Simulation summary

1. amorphous In-Ga-Zn-O (In:Ga:Zn = 2:3:1), In atom (bonded to 5 O; 3.38 Å from the defect) at an O vacancy (charge +2; the missing O was bonded to 1 In and 2 Ga; nearest metals Ga at 2.4 Å, In at 2.5 Å, Ga at 3.4 Å, In at 3.4 Å and Ga at 3.4 Å): HSE06 on r2SCAN geometries (remark: such values missed their lab check, which had only other elements; a learned potential made the glass; includes a lasting rearrangement of the glass; the sign means little, as η is near 1) C_Q (e²qQ/h) of ¹¹⁵In -234 MHz
2. amorphous In-Ga-Zn-O (In:Ga:Zn = 3:1:2), In atom (bonded to 5 O; to 6 O without the defect; 2.59 Å from the defect) at an O vacancy (charge +2; the missing O was bonded to 4 In; nearest metals In at 2.3 Å, In at 2.4 Å, In at 2.5 Å, In at 2.6 Å and Ga at 3.5 Å): HSE06 on r2SCAN geometries (remark: such values missed their lab check, which had only other elements; a learned potential made the glass) C_Q (e²qQ/h) of ¹¹⁵In 225 MHz
3. amorphous In-Ga-Zn-O (In:Ga:Zn = 10:1:1), In atom (bonded to 5 O at 2.07 to 2.56 Å), quenched, defect-free, sample ID 5: r2SCAN meta-GGA (remark: such values missed their lab check, which had only other elements; a learned potential made the glass) C_Q (e²qQ/h) of ¹¹⁵In 237 MHz, quadrupolar asymmetry parameter η_Q 0.37
4. amorphous indium-gallium oxide (1:5 In:Ga), In atom (bonded to 5 O; to 6 O without the defect; 3.06 Å from the defect) at an O vacancy with two H 3.9 and 4.1 Å away (charge 0; as two H on metals; the missing O was bonded to 3 Ga; the metals nearest to the vacant site are Ga at 2.1 Å, Ga at 2.1 Å, Ga at 2.8 Å, Ga at 2.9 Å and Ga at 2.9 Å): r2SCAN meta-GGA (remark: such values missed their lab check, which had only other elements; a learned potential made the glass; includes a lasting rearrangement of the glass; the sign means little, as η is near 1) C_Q (e²qQ/h) of ¹¹⁵In -175 MHz, quadrupolar asymmetry parameter η_Q 0.90